Relaxed structures from a DFT study of interstitial O near the interface of amorphous HfO2 on amorphous SiO2

They can include metastable forms and reference structures, such as a clean host or a free molecule. Learned potentials proposed many of the starting structures, and made any amorphous part.

A periodic cell (Hf40O151Si35), relaxed in HSE06:
226
Lattice="11 0 0 0 11 0 0 0 24.3671" pbc="T T T"
Si 8.098 2.289 0.149
O 7.07 3.574 0.095
Hf 8.044 7.323 0.135
Hf 3.263 10.643 0.26
O 0.83 8.563 0.512
O 1.21 3.247 0.587
O 7.136 1.118 0.823
Hf 4.36 7.495 0.935
O 9.41 2.743 1.017
Hf 10.607 4.645 1.111
O 8.767 5.692 1.243
O 6.271 8.005 1.261
Hf 10.817 10.139 1.306
O 1.569 0.162 1.436
O 9.072 8.62 1.468
Hf 7.423 10.035 1.54
O 3.526 9.216 1.844
O 3.948 0.791 1.882
O 9.189 0.15 2.017
Hf 2.255 2.099 2.077
Hf 5.722 1.843 2.444
O 4.194 3.236 2.368
O 0.57 5.917 2.352
O 3.387 6.62 2.469
O 7.458 2.846 2.776
O 5.902 10.709 2.83
Hf 7.775 4.846 2.894
O 0.238 9.01 3.04
O 0.351 1.683 3.103
Hf 9.356 1.92 3.132
O 9.816 4.127 3.139
O 5.824 5.393 3.327
Hf 1.675 7.536 3.311
O 1.832 3.661 3.393
O 7.762 9.287 3.432
Hf 3.769 10.416 3.478
Hf 3.825 4.854 3.585
Hf 9.413 8.2 3.646
O 8.178 6.618 3.86
O 2.81 1.143 4.141
O 8.372 0.625 4.443
O 5.64 1.644 4.398
Hf 0.295 5.003 4.372
O 2.872 8.767 4.421
O 2.201 5.959 4.62
O 10.973 7.041 4.633
O 7.557 4.423 4.938
Hf 6.775 10.24 4.87
Hf 1.14 2.1 5.034
Hf 6.544 6.285 5.244
O 4.754 10.356 5.208
O 9.946 2.526 5.271
O 3.915 3.783 5.338
O 6.165 8.278 5.335
O 0.284 0.289 5.631
O 4.552 6.271 5.59
O 9.223 8.678 5.619
O 1.266 3.95 5.84
Hf 4.333 1.829 5.857
O 10.049 5.237 6.056
Hf 9.28 0.689 6.23
Hf 4.197 8.414 6.157
Hf 8.587 3.912 6.535
Hf 2.807 5.228 6.592
O 2.412 1.715 6.654
Hf 9.971 7.178 6.674
O 7.472 10.725 6.727
O 7.801 6.26 6.924
O 2.939 9.857 7.025
Hf 1.019 10.234 7.15
O 0.6 8.26 7.232
O 8.287 2.055 7.265
O 5.765 2.728 7.311
O 6.443 3.987 7.318
O 4.904 0.663 7.453
O 3.167 7.105 7.471
O 1.125 5.69 7.867
O 5.083 8.868 7.895
O 10.118 10.718 7.862
O 3.355 3.935 8.085
O 0.175 2.925 8.225
Hf 6.77 0.93 8.284
Hf 2.018 2.356 8.593
O 8.874 4.333 8.582
O 5.514 5.9 8.648
O 1.676 0.297 8.758
O 9.639 6.799 8.842
Hf 3.817 10.59 8.833
Hf 1.706 7.444 8.934
Hf 7.596 6.058 9.002
Hf 10.849 4.651 9.143
Hf 5.162 3.938 9.163
Hf 4.791 7.618 9.416
O 3.078 8.851 9.542
O 3.688 1.651 9.586
O 5.974 10.555 9.612
O 8.488 1.012 9.671
O 0.378 8.955 9.742
O 6.216 2.294 9.833
O 6.89 7.765 9.774
Hf 10.178 10.777 9.854
O 3.229 6.404 10.12
O 6.949 4.616 10.255
O 1.486 3.664 10.366
O 0.727 6.202 10.394
Hf 8.128 2.949 10.45
O 9.015 9.347 10.712
Hf 10.255 7.64 10.807
O 9.922 3.838 10.878
O 0.045 1.067 10.994
O 4.102 3.936 10.998
Hf 6.988 9.477 10.971
O 5.016 8.559 11.321
O 3.829 10.859 11.439
Hf 4.174 1.894 11.547
Hf 2.541 5.213 11.514
O 8.732 6.619 11.682
Hf 0.293 2.773 11.895
O 7.284 10.927 12.227
O 8.084 2.416 12.33
Si 4.106 9.518 12.281
O 2.404 2.124 12.473
O 0.282 7.705 12.476
O 5.597 1.83 12.876
O 7.127 8.22 12.895
Si 7.122 1.308 13.023
O 0.961 4.49 13.035
O 2.828 8.835 13.002
O 3.434 5.995 13.126
Si 8.226 7.01 13.147
O 5.132 9.832 13.529
O 0.277 2.062 13.786
Si 1.784 1.549 13.904
O 1.825 10.972 13.921
O 7.59 5.798 13.991
Si 10.939 7.602 14.034
O 9.325 7.722 14.102
Si 6.147 8.742 14.142
Si 2.114 9.466 14.327
O 9.62 4.27 14.403
Si 0.213 4.668 14.506
Si 4.306 6.127 14.465
O 5.355 7.391 14.496
O 7.539 1.029 14.564
O 5.022 4.678 14.677
O 0.375 6.249 14.775
O 0.729 8.791 14.77
O 2.764 2.13 15.015
Si 8.303 4.881 15.13
O 7.144 9.455 15.199
O 3.11 9.408 15.584
Si 7.764 10.905 15.682
O 7.197 3.862 15.753
O 0.729 3.969 15.87
O 3.521 6.376 15.88
Si 5.589 3.93 16.001
O 9.319 10.926 16.176
O 4.967 2.457 16.279
O 8.829 5.791 16.36
Si 3.426 2.021 16.48
O 0.387 1.483 16.82
O 6.967 0.276 17.027
O 3.182 0.565 17.101
Si 0.945 2.998 17.139
Si 3.379 9.978 17.056
O 5.059 4.777 17.293
Si 4.297 6.215 17.298
Si 10.097 0.669 17.396
O 2.541 2.993 17.424
O 4.909 9.761 17.414
O 5.526 7.243 17.503
Si 8.95 5.787 17.96
O 2.507 9.155 18.127
Si 6.216 10.352 18.091
O 9.209 1.789 18.179
O 10.325 6.487 18.423
O 0.209 3.457 18.507
O 8.756 4.301 18.537
O 3.246 6.559 18.474
O 10.488 10.594 18.547
O 7.043 9.053 18.581
O 7.802 6.613 18.658
Si 6.528 7.531 18.729
Si 9.702 3.1 18.994
Si 2.667 7.92 19.16
O 5.955 0.253 19.393
O 1.24 7.593 19.748
Si 10.7 7.207 19.818
Si 9.939 10.19 20.023
O 9.884 8.581 20.108
O 5.872 7.17 20.155
O 8.47 10.801 20.28
O 3.618 8.393 20.395
Si 7.026 0.451 20.579
O 9.608 2.904 20.606
O 7.166 2.034 20.801
O 10.444 6.16 21.035
Si 4.713 7.516 21.212
O 10.926 10.821 21.154
Si 8.326 2.82 21.593
O 3.955 6.19 21.747
O 6.404 10.78 21.886
O 7.769 4.273 22.017
O 5.436 8.37 22.398
O 1.016 7.483 22.526
Si 0.43 0.238 22.622
O 0.976 1.783 22.623
Si 10.653 6.546 22.599
O 5.2 4.124 22.732
O 2.605 4.006 22.784
Si 3.876 5.046 22.908
O 8.601 2.014 22.988
Si 6.134 9.702 23.017
O 1.745 10.202 22.97
O 9.405 7.401 23.112
Si 6.684 4.548 23.195
Si 1.942 2.731 23.539
Si 1.625 8.572 23.5
O 10.85 5.317 23.634
O 6.748 6.07 23.65
O 7.488 9.345 23.848
O 10.45 10.888 23.823
O 3.198 8.495 23.86
O 5.163 10.361 24.125
O 3.017 1.715 24.201
O 3.914 5.815 24.316

A periodic cell (Hf40O151Si35, charge -1, net moment 1 μB), relaxed in HSE06:
226
Lattice="11 0 0 0 11 0 0 0 24.3671" pbc="T T T"
O 7.056 3.67 0.058
Hf 8.105 7.332 0.146
Si 8.018 2.354 0.166
Hf 3.382 10.773 0.159
O 1.307 3.227 0.523
O 0.83 8.769 0.502
O 7.052 1.229 0.878
Hf 4.389 7.61 0.87
O 9.353 2.781 1.021
Hf 10.664 4.597 1.105
O 1.724 0.275 1.196
O 6.309 7.998 1.211
O 8.824 5.759 1.375
O 9.068 8.687 1.395
Hf 10.893 10.437 1.357
Hf 7.311 10.066 1.461
O 4.028 0.9 1.818
O 3.494 9.267 1.827
O 9.055 0.131 1.944
Hf 2.272 2.089 2.067
O 0.716 5.843 2.249
O 3.518 6.7 2.438
O 4.196 3.372 2.519
Hf 5.688 1.945 2.661
O 0.216 1.34 2.796
O 7.432 2.968 2.878
O 0.286 9.132 2.936
O 5.875 10.797 2.88
Hf 9.308 1.865 3.063
Hf 7.975 4.917 3.117
O 9.898 4.089 3.153
Hf 1.709 7.622 3.189
O 7.616 9.177 3.302
O 1.544 3.419 3.404
Hf 9.421 8.317 3.406
O 6.051 5.49 3.539
Hf 3.753 10.433 3.457
Hf 4.08 5.095 3.681
O 2.595 1.004 3.897
O 8.418 6.675 4.155
O 8.254 0.603 4.344
Hf 0.447 4.992 4.291
O 0.009 7.119 4.376
O 2.8 8.758 4.413
O 2.265 5.963 4.544
O 5.428 1.69 4.602
Hf 6.709 10.135 4.809
Hf 1.208 1.992 5.008
O 10.104 2.296 5.104
O 4.723 10.168 5.144
O 7.835 4.404 5.201
O 3.946 3.892 5.321
O 9.428 9.106 5.295
O 6.203 8.231 5.413
O 4.571 6.319 5.543
Hf 6.686 6.285 5.507
O 0.389 0.165 5.666
O 1.335 3.901 5.808
Hf 9.313 0.323 6.04
O 10.248 5.317 5.958
Hf 4.188 8.37 6.147
Hf 9.955 7.321 6.232
Hf 4.506 2.178 6.307
Hf 9.147 3.61 6.479
O 2.497 1.666 6.612
Hf 2.803 5.184 6.602
O 7.426 10.58 6.659
O 8.13 6.966 6.963
O 8.449 1.813 7.091
O 6.5 5.084 7.202
O 0.517 8.069 7.212
O 2.903 9.807 7.173
Hf 0.959 10.072 7.196
O 4.98 0.468 7.401
O 3.058 7.074 7.392
O 5.975 2.657 7.635
O 9.939 10.378 7.766
O 3.486 3.706 7.922
O 5.089 8.677 7.924
O 0.054 2.992 7.993
O 1.268 5.487 8.059
Hf 6.874 0.836 8.156
O 8.905 4.352 8.286
Hf 1.863 2.285 8.51
O 1.114 0.379 8.726
O 5.367 5.792 8.751
Hf 7.64 6.001 8.771
Hf 4.02 10.453 8.852
Hf 1.723 7.343 8.965
Hf 5.223 3.806 9.188
Hf 10.764 4.648 9.203
O 9.616 6.474 9.276
O 3.481 1.406 9.477
Hf 4.814 7.535 9.535
O 8.453 0.986 9.62
O 3.117 8.77 9.59
O 6.071 10.41 9.55
O 0.388 8.844 9.701
Hf 10.22 10.689 9.745
O 6.908 7.598 9.851
O 7.048 4.423 10.028
O 3.231 6.333 10.143
O 5.996 2.119 10.206
O 1.392 3.519 10.278
O 0.777 6.125 10.535
Hf 8.001 2.73 10.619
O 9.049 9.288 10.7
O 9.819 3.636 10.823
O 4.01 3.815 10.904
Hf 10.258 7.57 10.913
Hf 7.053 9.373 10.974
O 10.851 0.914 11.109
Hf 4.218 1.786 11.432
O 5.091 8.474 11.411
O 3.907 10.751 11.381
Hf 2.477 5.106 11.483
Hf 0.265 2.634 11.861
O 8.861 6.624 12.022
O 7.18 10.907 12.182
Si 4.163 9.47 12.308
O 2.372 2.011 12.376
O 7.891 2.384 12.514
O 0.304 7.842 12.568
O 5.406 1.702 12.995
O 0.918 4.399 12.972
O 2.883 8.795 13.028
Si 6.938 1.204 13.101
O 3.4 5.896 13.072
O 7.198 8.27 13.055
Si 8.318 7.113 13.423
O 5.141 9.833 13.579
O 0.291 1.964 13.764
Si 1.819 1.508 13.852
O 1.927 10.936 14.013
Si 0.005 7.639 14.119
Si 6.1 8.714 14.219
O 9.566 4.21 14.286
O 7.641 5.951 14.313
O 9.413 7.87 14.35
Si 0.161 4.613 14.426
Si 4.259 6.072 14.408
O 5.276 7.355 14.439
Si 2.23 9.423 14.381
O 7.384 0.89 14.62
O 5.035 4.66 14.653
O 0.358 6.186 14.699
O 2.76 2.212 14.936
O 0.898 8.712 14.917
Si 8.355 4.799 15.201
O 7.007 9.377 15.392
O 3.283 9.366 15.601
O 7.181 3.84 15.802
O 0.654 3.913 15.799
O 3.427 6.315 15.797
Si 7.64 10.848 15.794
Si 5.566 3.949 16.009
O 4.908 2.497 16.319
O 9.198 10.924 16.263
Si 3.357 2.057 16.421
O 9.138 5.431 16.459
O 0.282 1.482 16.855
O 3.067 0.582 16.979
O 6.854 0.31 17.121
Si 0.854 3.002 17.105
Si 3.321 10.007 17.07
Si 4.178 6.239 17.232
O 5.033 4.852 17.266
O 2.451 2.995 17.385
Si 9.987 0.699 17.453
O 5.31 7.372 17.455
O 4.766 9.87 17.683
Si 8.943 5.753 18.012
O 2.358 9.163 18.047
O 9.125 1.86 18.22
O 7.641 6.619 18.205
Si 6.143 10.402 18.224
O 3.085 6.548 18.383
O 0.122 3.527 18.458
O 10.214 6.585 18.527
Si 6.436 7.548 18.597
O 6.979 9.069 18.598
O 10.365 10.629 18.61
O 8.694 4.391 18.835
Si 9.666 3.138 19.066
Si 2.602 7.941 19.086
O 5.923 0.285 19.536
O 1.215 7.668 19.791
Si 10.681 7.268 19.903
O 5.904 7.105 20.059
Si 9.88 10.233 20.106
O 3.67 8.412 20.223
O 9.856 8.626 20.228
O 8.4 10.795 20.409
Si 6.997 0.53 20.698
O 9.67 2.856 20.67
O 7.186 2.115 20.807
O 10.504 6.182 21.091
Si 4.743 7.555 21.089
O 10.894 10.912 21.167
Si 8.36 2.856 21.628
O 3.953 6.275 21.67
O 7.841 4.331 22.007
O 6.346 10.96 22.046
O 5.458 8.474 22.233
O 1.035 1.876 22.544
Si 0.465 0.344 22.608
O 5.238 4.235 22.642
O 1.082 7.507 22.601
O 2.643 4.105 22.733
Si 10.728 6.566 22.652
Si 3.909 5.144 22.845
O 1.763 10.287 22.884
O 8.551 2.034 23.019
Si 6.193 9.697 23.005
Si 6.718 4.63 23.147
O 9.48 7.417 23.147
Si 2.05 2.776 23.454
Si 1.632 8.7 23.505
O 6.801 6.155 23.57
O 10.878 5.306 23.652
O 10.501 0.069 23.837
O 3.227 8.633 23.806
O 7.57 9.313 23.753
O 3.204 1.75 23.939
O 3.956 5.934 24.24
O 5.331 10.201 24.296

A periodic cell (Hf40O151Si35, charge -2), relaxed in HSE06:
226
Lattice="11 0 0 0 11 0 0 0 24.3671" pbc="T T T"
O 7.084 3.705 0.047
Hf 8.101 7.395 0.115
Si 8.024 2.364 0.162
Hf 3.348 10.794 0.203
O 0.786 8.783 0.504
O 1.313 3.249 0.551
O 7.045 1.216 0.805
Hf 4.353 7.625 0.925
O 9.367 2.797 1.002
Hf 10.651 4.632 1.125
O 1.664 0.306 1.226
O 6.28 8.027 1.189
O 8.84 5.801 1.27
O 9.053 8.73 1.404
Hf 10.848 10.427 1.384
Hf 7.303 10.123 1.47
O 3.967 0.923 1.856
O 3.517 9.314 1.855
O 9.037 0.181 1.969
Hf 2.205 2.112 2.144
O 0.644 5.892 2.322
O 4.104 3.373 2.537
O 3.421 6.718 2.47
Hf 5.626 1.959 2.674
O 7.378 2.943 2.731
O 0.184 1.392 2.881
Hf 7.842 4.93 2.926
O 5.859 10.838 2.901
O 0.251 9.107 2.967
Hf 9.271 1.933 3.109
O 9.831 4.138 3.102
Hf 1.64 7.592 3.281
O 7.604 9.222 3.3
O 1.469 3.481 3.449
O 5.936 5.509 3.39
Hf 9.37 8.311 3.448
Hf 3.723 10.464 3.505
Hf 4.003 5.099 3.695
O 2.552 1.037 3.962
O 8.31 6.665 4.024
O 8.227 0.638 4.372
Hf 0.289 5.004 4.378
O 2.79 8.774 4.438
O 10.924 7.114 4.497
O 5.384 1.747 4.608
O 2.18 5.975 4.613
O 7.755 4.353 4.85
Hf 6.712 10.122 4.849
Hf 1.11 2.054 5.043
O 9.994 2.421 5.143
O 4.728 10.188 5.169
O 3.835 3.874 5.327
O 9.365 9.103 5.325
O 6.17 8.205 5.359
Hf 6.738 6.226 5.47
O 0.306 0.23 5.641
O 4.606 6.248 5.551
O 1.221 3.948 5.863
Hf 9.253 0.433 6.09
O 10.034 5.338 6.072
Hf 4.204 8.345 6.129
Hf 4.434 2.185 6.312
Hf 9.907 7.392 6.376
Hf 8.732 3.774 6.507
O 2.425 1.664 6.639
Hf 2.754 5.183 6.622
O 7.399 10.634 6.697
O 7.108 4.948 7.025
O 8.04 7.163 6.976
O 8.339 1.895 7.113
O 2.914 9.799 7.144
Hf 0.981 10.139 7.142
O 0.552 8.144 7.235
O 4.945 0.506 7.417
O 3.088 7.068 7.404
O 5.877 2.753 7.618
O 9.966 10.425 7.758
O 5.09 8.701 7.905
O 3.415 3.708 7.96
O 1.238 5.53 8.038
O 0.115 2.93 8.144
Hf 6.801 0.918 8.21
Hf 1.895 2.249 8.575
O 8.892 4.177 8.553
O 5.411 5.768 8.597
Hf 7.653 5.954 8.727
O 1.187 0.309 8.75
Hf 4.001 10.418 8.842
Hf 1.718 7.364 8.961
O 9.666 6.505 9.121
Hf 5.171 3.864 9.224
Hf 10.804 4.615 9.214
O 3.53 1.388 9.516
Hf 4.83 7.461 9.453
O 6.054 10.423 9.549
O 8.48 1.024 9.594
O 3.126 8.733 9.585
O 0.39 8.843 9.736
Hf 10.223 10.696 9.736
O 6.894 7.564 9.812
O 6.052 2.136 10.123
O 6.955 4.508 10.111
O 3.248 6.278 10.118
O 1.442 3.539 10.345
Hf 8.089 2.858 10.485
O 0.784 6.13 10.531
O 9.033 9.27 10.64
O 9.89 3.714 10.928
Hf 10.244 7.55 10.852
Hf 7.034 9.335 10.921
O 4.03 3.796 10.964
O 10.906 0.931 11.073
Hf 4.274 1.761 11.434
O 5.077 8.431 11.367
O 3.912 10.728 11.393
Hf 2.491 5.105 11.497
Hf 0.292 2.628 11.89
O 8.843 6.578 11.94
O 7.227 10.834 12.168
Si 4.161 9.421 12.278
O 2.429 1.988 12.39
O 8.002 2.337 12.371
O 0.269 7.811 12.532
Si 7.055 1.189 13.01
O 5.519 1.691 12.95
O 0.964 4.383 13.023
O 7.188 8.21 13.002
O 2.873 8.76 13.008
O 3.427 5.893 13.098
Si 8.305 7.049 13.348
O 5.138 9.781 13.555
O 0.339 1.932 13.787
Si 1.873 1.495 13.857
O 2.006 10.928 14.039
Si 10.986 7.62 14.083
O 7.636 5.869 14.224
Si 6.129 8.688 14.182
O 9.61 4.19 14.347
O 9.387 7.797 14.301
Si 4.291 6.056 14.428
Si 2.231 9.393 14.362
O 7.515 0.898 14.544
Si 0.202 4.613 14.462
O 5.32 7.33 14.471
O 5.057 4.637 14.678
O 0.381 6.194 14.711
O 2.799 2.222 14.945
O 0.858 8.73 14.861
Si 8.364 4.799 15.195
O 7.059 9.38 15.321
O 3.262 9.285 15.599
Si 7.694 10.848 15.726
O 7.213 3.827 15.822
O 0.695 3.928 15.846
O 3.472 6.298 15.829
Si 5.598 3.927 16.027
O 4.948 2.471 16.335
O 9.236 10.894 16.261
Si 3.397 2.032 16.422
O 9.073 5.545 16.437
O 0.317 1.463 16.85
O 3.107 0.543 16.941
O 6.866 0.303 17.033
Si 3.347 9.967 17.045
Si 0.897 2.975 17.123
O 5.067 4.822 17.292
Si 4.237 6.225 17.254
Si 10.023 0.676 17.446
O 2.494 2.95 17.407
O 5.399 7.331 17.46
O 4.806 9.828 17.632
Si 8.969 5.762 18.015
O 2.39 9.162 18.06
O 9.154 1.833 18.208
Si 6.177 10.402 18.155
O 3.157 6.562 18.411
O 7.706 6.625 18.379
O 0.169 3.481 18.483
O 10.272 6.553 18.518
Si 6.476 7.564 18.638
O 7.022 9.084 18.562
O 10.408 10.623 18.615
O 8.734 4.357 18.762
Si 9.694 3.112 19.054
Si 2.632 7.945 19.104
O 5.96 0.303 19.456
O 1.242 7.645 19.785
Si 10.706 7.255 19.899
O 5.899 7.171 20.093
Si 9.9 10.23 20.109
O 9.885 8.62 20.208
O 3.662 8.441 20.261
O 8.413 10.787 20.386
Si 7.006 0.525 20.652
O 9.671 2.859 20.658
O 7.197 2.109 20.775
O 10.518 6.184 21.095
Si 4.732 7.583 21.131
O 10.89 10.916 21.188
Si 8.356 2.86 21.613
O 3.951 6.29 21.694
O 7.827 4.336 21.969
O 6.322 10.951 21.978
O 5.432 8.494 22.279
Si 0.446 0.358 22.638
O 1.007 1.895 22.579
O 1.082 7.543 22.591
O 5.243 4.256 22.656
Si 10.735 6.591 22.656
O 2.648 4.115 22.761
Si 3.911 5.157 22.874
O 1.749 10.307 22.911
O 8.549 2.052 23.003
Si 6.164 9.745 23.011
Si 6.733 4.655 23.133
O 9.484 7.457 23.119
Si 2.046 2.784 23.484
O 6.825 6.184 23.532
Si 1.613 8.72 23.526
O 10.908 5.345 23.661
O 7.549 9.374 23.751
O 10.471 0.069 23.855
O 3.198 1.741 23.919
O 3.201 8.641 23.854
O 3.965 5.947 24.268
O 5.296 10.28 24.271

A periodic cell (Hf40O151Si35, charge -1, net moment 1 μB), relaxed in HSE06:
226
Lattice="11 0 0 0 11 0 0 0 24.3671" pbc="T T T"
O 7.064 3.654 0.061
Hf 8.05 7.369 0.11
Si 8.043 2.339 0.157
Hf 3.27 10.718 0.273
O 0.783 8.63 0.457
O 1.204 3.276 0.567
O 7.087 1.175 0.824
Hf 4.337 7.573 0.942
O 9.367 2.794 1.012
Hf 10.612 4.67 1.118
O 8.779 5.765 1.248
O 6.255 8.024 1.227
O 1.544 0.229 1.328
Hf 10.794 10.218 1.259
O 9.053 8.692 1.42
Hf 7.357 10.112 1.51
O 3.946 0.837 1.885
O 3.463 9.264 1.883
O 9.142 0.179 1.984
Hf 2.225 2.117 2.096
O 0.584 5.947 2.347
O 4.152 3.294 2.416
O 3.385 6.684 2.479
Hf 5.657 1.905 2.627
O 7.404 2.891 2.759
Hf 7.789 4.888 2.907
O 5.881 10.807 2.897
O 0.289 1.7 3.037
O 0.232 9.057 2.968
Hf 9.319 1.948 3.115
O 9.825 4.161 3.117
Hf 1.661 7.602 3.302
O 1.774 3.679 3.405
O 5.84 5.414 3.388
O 7.677 9.27 3.355
Hf 9.378 8.264 3.522
Hf 3.707 10.463 3.531
Hf 3.83 4.943 3.595
O 8.215 6.648 3.919
O 2.596 1.075 3.975
O 8.287 0.641 4.391
Hf 0.301 5.032 4.364
O 2.774 8.806 4.482
O 5.424 1.745 4.58
O 2.172 6.017 4.638
O 10.924 7.103 4.581
O 7.697 4.36 4.872
Hf 6.724 10.178 4.866
Hf 1.139 2.097 5.017
O 9.982 2.482 5.199
O 4.734 10.239 5.192
O 3.886 3.919 5.336
Hf 6.591 6.255 5.322
O 6.158 8.244 5.314
O 9.352 8.971 5.442
O 0.311 0.286 5.636
O 4.555 6.315 5.597
O 1.248 3.97 5.832
Hf 9.267 0.509 6.136
O 10.046 5.328 6.083
Hf 4.204 8.4 6.157
Hf 4.474 2.205 6.275
Hf 8.745 3.805 6.484
Hf 9.984 7.343 6.5
O 2.465 1.699 6.635
Hf 2.786 5.246 6.615
O 7.415 10.688 6.712
O 7.941 7.056 6.909
O 7.153 5.15 7.02
Hf 1.015 10.204 7.136
O 8.353 1.949 7.158
O 0.626 8.206 7.24
O 2.946 9.858 7.156
O 4.966 0.591 7.452
O 3.16 7.098 7.494
O 5.919 2.871 7.566
O 10.003 10.474 7.768
O 5.118 8.772 7.912
O 3.415 3.774 7.973
O 1.217 5.607 7.976
O 0.137 2.97 8.129
Hf 6.812 0.985 8.242
O 8.884 4.228 8.549
Hf 1.924 2.295 8.564
O 5.432 5.774 8.651
O 1.23 0.354 8.758
Hf 7.626 5.971 8.861
Hf 4.015 10.477 8.87
O 9.677 6.626 8.959
Hf 1.727 7.407 8.979
Hf 5.147 3.871 9.243
Hf 10.815 4.646 9.172
Hf 4.808 7.502 9.431
O 3.56 1.469 9.534
O 8.501 1.054 9.613
O 3.125 8.794 9.586
O 6.064 10.484 9.563
O 6.889 7.625 9.793
O 0.404 8.89 9.753
Hf 10.246 10.736 9.751
O 6.079 2.17 10.086
O 6.958 4.529 10.162
O 3.232 6.335 10.152
O 1.449 3.586 10.339
Hf 8.109 2.875 10.513
O 0.753 6.152 10.478
O 9.036 9.31 10.632
Hf 10.245 7.586 10.817
O 9.9 3.764 10.908
Hf 7.036 9.385 10.931
O 4.032 3.838 10.999
O 10.919 0.98 11.079
O 5.066 8.47 11.333
O 3.91 10.765 11.39
Hf 4.25 1.798 11.474
Hf 2.49 5.147 11.524
O 8.782 6.587 11.794
Hf 0.297 2.683 11.892
O 7.247 10.862 12.19
Si 4.148 9.442 12.266
O 2.421 2.024 12.408
O 8.027 2.36 12.391
O 0.263 7.731 12.501
O 5.54 1.725 12.943
O 7.165 8.199 12.943
Si 7.072 1.216 13.033
O 0.959 4.425 13.039
O 2.848 8.787 12.978
O 3.42 5.921 13.129
Si 8.265 7.004 13.236
O 5.134 9.777 13.54
O 0.327 1.989 13.79
Si 1.847 1.51 13.869
O 1.946 10.938 13.996
O 7.606 5.795 14.072
Si 10.962 7.59 14.058
O 9.352 7.72 14.204
Si 6.141 8.688 14.157
Si 2.18 9.407 14.33
O 9.625 4.222 14.414
Si 0.218 4.626 14.504
Si 4.303 6.064 14.454
O 5.344 7.331 14.475
O 7.512 0.926 14.566
O 5.043 4.63 14.682
O 0.393 6.209 14.758
O 0.791 8.754 14.798
O 2.798 2.18 14.964
Si 8.323 4.836 15.165
O 7.101 9.382 15.264
O 3.196 9.287 15.574
Si 7.73 10.839 15.71
O 7.212 3.822 15.787
O 0.726 3.935 15.878
O 3.519 6.316 15.871
Si 5.6 3.895 16.015
O 9.283 10.882 16.205
O 4.976 2.425 16.299
Si 3.427 1.994 16.432
O 8.881 5.721 16.396
O 0.362 1.444 16.822
O 6.927 0.247 17.045
O 3.162 0.512 16.977
Si 3.373 9.93 17.031
Si 0.94 2.951 17.135
O 5.065 4.752 17.302
Si 4.299 6.189 17.287
Si 10.07 0.642 17.406
O 2.536 2.924 17.415
O 5.527 7.223 17.483
O 4.867 9.737 17.522
Si 8.96 5.759 17.995
O 2.446 9.137 18.08
Si 6.201 10.332 18.132
O 9.198 1.773 18.195
O 0.217 3.419 18.509
O 10.317 6.49 18.453
O 3.245 6.555 18.455
O 8.771 4.286 18.602
O 7.785 6.583 18.648
O 7.046 9.032 18.587
O 10.449 10.568 18.558
Si 6.52 7.511 18.719
Si 9.716 3.071 19.019
Si 2.656 7.92 19.128
O 5.956 0.233 19.433
O 1.248 7.58 19.749
Si 10.707 7.208 19.843
Si 9.927 10.19 20.049
O 5.855 7.159 20.143
O 9.898 8.582 20.149
O 3.624 8.428 20.335
O 8.449 10.769 20.34
Si 7.021 0.469 20.614
O 9.638 2.874 20.631
O 7.188 2.056 20.765
O 10.463 6.161 21.057
O 10.936 10.869 21.126
Si 4.699 7.56 21.187
Si 8.332 2.833 21.594
O 3.921 6.261 21.75
O 6.361 10.884 21.947
O 7.776 4.297 21.97
O 5.418 8.449 22.343
O 1.04 7.522 22.508
Si 0.443 0.296 22.595
O 0.993 1.838 22.596
Si 10.679 6.584 22.613
O 5.204 4.201 22.687
O 2.612 4.068 22.792
Si 3.879 5.11 22.908
O 1.75 10.258 22.931
O 8.558 2.039 22.997
Si 6.126 9.741 23.027
Si 6.696 4.606 23.147
O 9.43 7.448 23.105
Si 1.958 2.775 23.532
Si 1.619 8.64 23.476
O 10.87 5.362 23.648
O 6.783 6.136 23.562
O 7.496 9.376 23.815
O 10.434 10.952 23.772
O 3.188 8.566 23.864
O 3.054 1.758 24.15
O 5.199 10.327 24.214
O 3.942 5.882 24.316
